Simulation summary

Zr₉C₈Sb₂ (R-3m) by DFT-r2SCAN => volume 15.4 Å^3/atom
MgCrC₂O₆ (C2) by r2SCAN+U+rVV10 => volume 9.6 Å^3/atom
BiGaO3 (Pm-3m) by DFT-r2SCAN => volume 11.4 Å^3/atom
KP₃I₄ (P2₁/c) by r2SCAN+rVV10 => volume 35.4 Å^3/atom
Ni₂NdSbO₆ (P2₁2₁2₁) by r2SCAN+U+rVV10 => volume 11.7 Å^3/atom
CoMn₂B₄ (Pmmm) by DFT-r2SCAN => volume 8.0 Å^3/atom
GdBiO3 (Cc) by DFT-r2SCAN => volume 16.1 Å^3/atom
VHfCuO₅ (P2₁/c) by DFT-r2SCAN => volume 13.1 Å^3/atom
InSc₃Se₆ (P2) by r2SCAN+rVV10 => volume 24.4 Å^3/atom
NiTl₂GeO₅ (P-1) by r2SCAN+U => volume 14.3 Å^3/atom
Rb3SeS2 (P321) by r2SCAN+rVV10 => volume 35.3 Å^3/atom
NbSc₂LaS₆ (P2₁/m) by r2SCAN+rVV10 => volume 20.3 Å^3/atom
PbW₃ (P4/mmm) by DFT-r2SCAN => volume 19.6 Å^3/atom
IrScB₂ (Pnma), NSP calculation by DFT-r2SCAN => volume 11.3 Å^3/atom
FrRbPa2Te6 (Fm-3m) by r2SCAN+rVV10 => volume 41.3 Å^3/atom
Sn₂SrSe₅ (Pccn) by DFT-r2SCAN => volume 28.2 Å^3/atom